| formula | symmetry | theory | Se-site bond distance averaged over the first neighbor shell [Å] |
|---|---|---|---|
| Hg3GeSe4 | C2, No. 5 | rVV10 | 2.432 |
| Ag2SiSe3 | P21/c, No. 14 | PBEsol | 2.301 |
| niobium vanadium selenide (Nb3VSe10) | Pm, No. 6 | rVV10 | 2.527 |
| Li2SiSe3 | Cc, No. 9 | r2SCAN | 2.292 |